- Na₂In₂S₃ in No. 12: r2SCAN Vzz at the In nucleus -12.2 ×10²¹ V/m², ηQ(In) 0.05, In NQCC (absolute value) 227 MHz, highest In NQR frequency 37.8 MHz
- Zr₃Nb in No. 63: r2SCAN Vzz at the Nb nucleus 1.58 ×10²¹ V/m², ηQ(Nb) 0.07, Nb NQCC (absolute value) 12.2 MHz, highest Nb NQR frequency 2.03 MHz
- Ba4TeSe2S in Imma: r²SCAN+rVV10 Vzz at the Te nucleus -1.31 ×10²¹ V/m², ηQ(Te) 0.58, Vzz at the S nucleus 0.58 ×10²¹ V/m², ηQ(S) 0.29, S NQCC (absolute value) 0.969 MHz, highest S NQR frequency 0.491 MHz
- BaY₂TiN₄ in No. 63: r2SCAN Vzz at the Ba nucleus 12.8 ×10²¹ V/m², ηQ(Ba) 0.49, Ba NQCC (absolute value) 73.2 MHz, highest Ba NQR frequency 38.1 MHz, Vzz at the Y nucleus 3.38 ×10²¹ V/m², ηQ(Y) 0.09
- CoRhNbO6 in P42nm: r²SCAN+U Vzz at the Co nucleus -1.63 ×10²¹ V/m², ηQ(Co) 0.29, Co NQCC (absolute value) 16.5 MHz, highest Co NQR frequency 3.51 MHz, Vzz at the Rh nucleus -9.19 ×10²¹ V/m², ηQ(Rh) 0.37
- Y₃SbTe₂ in No. 71: r²SCAN+rVV10 Vzz at the Sb nucleus 3.70 ×10²¹ V/m², ηQ(Sb) 0.43, Sb NQCC (absolute value) 48.5 MHz, highest Sb NQR frequency 14.1 MHz, Vzz at the Te nucleus -1.87 ×10²¹ V/m², ηQ(Te) 0.15
- CaCrRuP₂ in No. 119: r2SCAN Vzz at the Ca nucleus -1.76 ×10²¹ V/m², ηQ(Ca) 0.00, Ca NQCC (absolute value) 1.74 MHz, highest Ca NQR frequency 0.373 MHz, Vzz at the Cr nucleus 1.82 ×10²¹ V/m², ηQ(Cr) 0.00
- LaYAlGe in Amm2: r2SCAN Vzz at the Al nucleus 1.57 ×10²¹ V/m², ηQ(Al) 0.98, Al NQCC (absolute value) 5.58 MHz, highest Al NQR frequency 1.48 MHz, Vzz at the Ge nucleus 2.89 ×10²¹ V/m², ηQ(Ge) 0.75
- Sc₇Fe₂Se₂ in No. 44: r2SCAN Vzz at the Fe nucleus -4.51 ×10²¹ V/m², ηQ(Fe) 0.06
- YCoSn in P-62m: r2SCAN Vzz at the Y nucleus 0.96 ×10²¹ V/m², ηQ(Y) 0.21, Vzz at the Sn nucleus 8.04 ×10²¹ V/m², ηQ(Sn) 0.36
- SrMgTe2 in Pnma: r²SCAN+rVV10 Vzz at the Sr nucleus 2.75 ×10²¹ V/m², ηQ(Sr) 0.04, Sr NQCC (absolute value) 20.2 MHz, highest Sr NQR frequency 3.37 MHz, Vzz at the Mg nucleus 0.84 ×10²¹ V/m², ηQ(Mg) 0.93
- CsRaSiO₃(OH) in No. 4: r2SCAN Vzz at the H nucleus 3.13 ×10²¹ V/m², ηQ(H) 0.06, H NQCC (absolute value) 0.216 MHz, highest H NQR frequency 0.165 MHz, Vzz at the Si nucleus 4.26 ×10²¹ V/m², ηQ(Si) 0.25
- RhAg₄Zn₅ in No. 123: r2SCAN Vzz at the Rh nucleus 3.59 ×10²¹ V/m², ηQ(Rh) 0.00
- YMg₂Ag in No. 63: r2SCAN Vzz at the Ag nucleus 3.85 ×10²¹ V/m², ηQ(Ag) 0.18
- Tl₂MgGeCl₆ in No. 148: r²SCAN+rVV10 Vzz at the Ge nucleus 0.46 ×10²¹ V/m², ηQ(Ge) 0.00, Ge NQCC (absolute value) 2.18 MHz, highest Ge NQR frequency 0.363 MHz, Vzz at the Cl nucleus 8.70 ×10²¹ V/m², ηQ(Cl) 0.05
- Ca₃Mg₂Al₇ in No. 166: r2SCAN Vzz at the Mg nucleus -0.77 ×10²¹ V/m², ηQ(Mg) 0.00, Mg NQCC (absolute value) 3.73 MHz, highest Mg NQR frequency 1.12 MHz
- Ga₂S₃ in No. 44: r2SCAN Vzz at the Ga nucleus -6.00 ×10²¹ V/m², ηQ(Ga) 0.14, Ga NQCC (absolute value) 24.8 MHz, highest Ga NQR frequency 12.4 MHz
- La₄SiAs₂ in No. 122: r²SCAN+rVV10 Vzz at the As nucleus 5.38 ×10²¹ V/m², ηQ(As) 0.30, As NQCC (absolute value) 40.4 MHz, highest As NQR frequency 20.5 MHz
- Sr₂Cr₂O₇ in No. 12: r²SCAN+U Vzz at the Sr nucleus 6.19 ×10²¹ V/m², ηQ(Sr) 0.59, Sr NQCC (absolute value) 45.6 MHz, highest Sr NQR frequency 7.39 MHz, Vzz at the Cr nucleus 3.80 ×10²¹ V/m², ηQ(Cr) 0.92
- LaPt2GaAl in P4/nmm: r2SCAN Vzz at the La nucleus 4.80 ×10²¹ V/m², ηQ(La) 0.00, La NQCC (absolute value) 23.9 MHz, highest La NQR frequency 5.12 MHz, Vzz at the Ga nucleus -3.24 ×10²¹ V/m², ηQ(Ga) 0.00
- Rb₃FeSe₄ in No. 5: r²SCAN+rVV10 Vzz at the Fe nucleus -5.90 ×10²¹ V/m², ηQ(Fe) 0.29
- Mg15Si in P-6m2: r2SCAN Vzz at the Si nucleus 0.53 ×10²¹ V/m², ηQ(Si) 0.00
- Sc₂PdIn₈ in No. 123: r2SCAN Vzz at the Sc nucleus -0.25 ×10²¹ V/m², ηQ(Sc) 0.00, Sc NQCC (absolute value) 1.32 MHz, highest Sc NQR frequency 0.284 MHz, Vzz at the Pd nucleus 0.68 ×10²¹ V/m², ηQ(Pd) 0.00
- Rb2LaPaS4 in P2/m: r²SCAN+rVV10 Vzz at the La nucleus 6.18 ×10²¹ V/m², ηQ(La) 0.29, La NQCC (absolute value) 30.8 MHz, highest La NQR frequency 6.54 MHz
- Hf₂NbZn in No. 123: r2SCAN Vzz at the Hf nucleus 8.39 ×10²¹ V/m², ηQ(Hf) 0.00, Hf NQCC (absolute value) 684 MHz, highest Hf NQR frequency 147 MHz, Vzz at the Nb nucleus 7.83 ×10²¹ V/m², ηQ(Nb) 0.00
- RaCrS₂ in No. 129: r²SCAN+rVV10 Vzz at the Ra nucleus 9.89 ×10²¹ V/m², ηQ(Ra) 0.00, Vzz at the Cr nucleus -4.19 ×10²¹ V/m², ηQ(Cr) 0.00, Cr NQCC (absolute value) 15.2 MHz, highest Cr NQR frequency 7.60 MHz
- CoNi₁₄Ga in No. 38: r2SCAN Vzz at the Co nucleus -3.30 ×10²¹ V/m², ηQ(Co) 0.63, Co NQCC (absolute value) 33.5 MHz, highest Co NQR frequency 6.88 MHz, Vzz at the Ga nucleus -0.46 ×10²¹ V/m², ηQ(Ga) 0.09
- CaAu₆Sb₂ in No. 12: r2SCAN Vzz at the Ca nucleus 1.69 ×10²¹ V/m², ηQ(Ca) 0.82, Ca NQCC (absolute value) 1.67 MHz, highest Ca NQR frequency 0.331 MHz, Vzz at the Sb nucleus 9.24 ×10²¹ V/m², ηQ(Sb) 0.83
- BI₃ in No. 176: r²SCAN+rVV10 Vzz at the B nucleus 2.13 ×10²¹ V/m², ηQ(B) 0.00, B NQCC (absolute value) 2.09 MHz, highest B NQR frequency 1.04 MHz, Vzz at the I nucleus 69.4 ×10²¹ V/m², ηQ(I) 0.48
- K₃Ag₃ZnF₈ in No. 166: r2SCAN Vzz at the Zn nucleus 0.55 ×10²¹ V/m², ηQ(Zn) 0.00, Zn NQCC (absolute value) 1.62 MHz, highest Zn NQR frequency 0.486 MHz
- Dy3FeO6 in Cmc21: r²SCAN+U Vzz at the Fe nucleus -5.59 ×10²¹ V/m², ηQ(Fe) 0.11
- GdHSe in No. 187: r2SCAN Vzz at the Gd nucleus 6.67 ×10²¹ V/m², ηQ(Gd) 0.02, Gd NQCC (absolute value) 205 MHz, highest Gd NQR frequency 102 MHz, Vzz at the H nucleus -0.47 ×10²¹ V/m², ηQ(H) 0.00